Simulation summary

formula, system, functional, remark, result
"Cl/Si(100)-(2×1) (1 Cl per dimer atom, then Cl → F at 5.1 nm⁻²)", "recoil ejection of SiF from the surface, center-of-mass impulse on SiF along the outward normal, with its Si atom 1.93 Å below the highest atom and 3 Si-Si bonds to the substrate, cell area 1.18 nm², T = 0 K", PBEsol on r2SCAN geometries, the same calculation in r2SCAN missed its lab check on differences between elements' cohesive energies, frozen-fragment dissociation energy for loss of neutral SiF 6.16 eV
"hydrogen-terminated Si0.5Ge0.5 (100)-(2×1) with singly capped dimer atoms, modified by adding 4.9 × 10¹⁴ cm⁻² of HF", "recoil ejection of F from the surface, F recoil perpendicular to and away from the surface, outermost site, 1 F–Si surface bond, cell area 1.22 nm², 0 K", HSE06 on r2SCAN geometries, not checked against measurements, "E_removal (neutral F to infinite separation, unrelaxed) 6.61 eV"